Nb2O2F3 (space group C2/c), +3% biaxial strain in the (001) plane by GGA-PBE (remark: doubtful) → N(E) within ~0.4 eV of E_F 0.397 states/eV per atom
RePt3SSe7 (space group P3m1) by GGA-PBE → N(E) within ~0.4 eV of E_F 0.415 states/eV per atom
W2Zr2Se7Te (space group P3m1) by GFN1-xTB (tight binding) (remark: doubtful: it relaxed to a cell whose proportions differ from the given one's by over 8%) → N(E) within ~0.4 eV of E_F 0.372 states/eV per atom
trigonal Sb3B5N8 (space group P3m1), in the Al3B5N8 lattice by GGA-PBEsol → N(E) within ~0.4 eV of E_F 0.107 states/eV per atom
cubic W2LiO4 (space group Fd-3m), under 6 GPa pressure by GGA-PBEsol → N(E) within ~0.4 eV of E_F 0.375 states/eV per atom
hexagonal ReMo3S8 (space group P-6m2) by LDA (VWN) → N(E) within ~0.4 eV of E_F 0.254 states/eV per atom
monoclinic Sn2WZrSe4S4 (space group C2/m), (100) biaxial strain, ε = -0.75% by MS2 (remark: doubtful: the average over energy may be far from the value at the Fermi level itself, and can even change the other way) → N(E) within ~0.4 eV of E_F 0.427 states/eV per atom
NbW3Si8 (space group Immm) by PW91 (remark: doubtful: the average over energy may be far from the value at the Fermi level itself, and can even change the other way) → N(E) within ~0.4 eV of E_F 0.234 states/eV per atom
monoclinic Pd4WNb3Si4 (space group Pm) by rSCAN → N(E) within ~0.4 eV of E_F 0.494 states/eV per atom
RbFe2Bi2 (space group I4/mmm), no spin by GGA-PBE → N(E) within ~0.4 eV of E_F 1.298 states/eV per atom
trigonal Pd4ZrTe5Se5 (space group P3m1) by rev-vdW-DF2 → N(E) within ~0.4 eV of E_F 0.448 states/eV per atom
CdSn5O6 (space group P4mm), on the lattice of MgSn5O6 by r²SCAN+D3(BJ) → N(E) within ~0.4 eV of E_F 0.141 states/eV per atom